Simulation summary

HSE06 run on InAl3PAs3 in P3m1 finished: calculated lowest direct bandgap = 1.836 eV
LDA run on GaAlN2(010) surface in Pna21, 15.7 Å thick finished: calculated lowest direct bandgap = 2.634 eV
HSE06 run on Cs2PtF4Cl2 in I4/mmm finished: calculated lowest direct bandgap = 3.797 eV
MVS run on ScInSe2 in R3m finished: calculated lowest direct bandgap = 1.266 eV
sX-LDA run on Cd2HgTe3(010) surface in Pmn21, 13.8 Å thick finished: calculated lowest direct bandgap = 1.489 eV
HSE06 run on Ge2SeTe(11-20) surface in R3m, 8.2 Å thick finished: calculated lowest direct bandgap = 1.391 eV
rMS-RPBEl run on Ti2Pt2InBi in I-42d finished: calculated lowest direct bandgap = 0.852 eV
HISS run on ScAgF4 in P21/c, (010) surface, 7.8 Å film finished: calculated lowest direct bandgap = 5.272 eV
mTASK run on Al2BP3(100) surface in Imm2, 3.6 Å thick finished: calculated lowest direct bandgap = 2.901 eV
HISS+SOC run on La2Hf2O5Se2 in I4/mmm, (101) surface, 8.0 Å film finished: calculated lowest direct bandgap = 3.155 eV
r²SCAN+D3(BJ) run on Zr2Se3Te in C2/m, sheet, 1 layer finished: calculated lowest direct bandgap = 0.354 eV
LDA run on Sn2Si5C(010) surface in Cm, 3.9 Å thick finished: calculated lowest direct bandgap = 0.532 eV
HSE06 run on AgZn2GaS4 in I-42m finished: calculated lowest direct bandgap = 2.656 eV
HSE06 run on CdZn2SSe2 in I-4m2, (100) surface, 4.0 Å film finished: calculated lowest direct bandgap = 3.003 eV
HSE06 run on Cs2CdGeTe4 in I-42m, (100) surface, 4.5 Å film finished: calculated lowest direct bandgap = 2.229 eV
r²SCAN run on Zn2HfO4 in Pbam finished: calculated lowest direct bandgap = 3.291 eV
rVV10 run on AsSe2 in C2/m finished: calculated lowest direct bandgap = 0.670 eV
HSE06 run on Cs6AlSb3 in P21/m finished: calculated lowest direct bandgap = 1.212 eV
HISS run on ZnInAsSe in R3m finished: calculated lowest direct bandgap = 1.296 eV, hole effective mass (harmonic mean over directions) = 0.182 m_e
HSEsol run on MgCd2STe2 in P3m1, (11-20) surface, 6.6 Å film finished: calculated lowest direct bandgap = 2.555 eV
HISS run on Sr2PbSnO6(010) surface in P21/c, 5.9 Å thick finished: calculated lowest direct bandgap = 3.337 eV
r²SCAN run on AgSnInSe3 in Cmcm finished: calculated lowest direct bandgap = 1.043 eV
PBEsol run on K2TlBr3(010) surface in Immm, 6.5 Å thick finished: calculated lowest direct bandgap = 3.926 eV
HSE06 run on YCu3P2(11-20) surface in P-3m1, 7.9 Å thick (remark: doubtful) finished: calculated lowest direct bandgap = 0.906 eV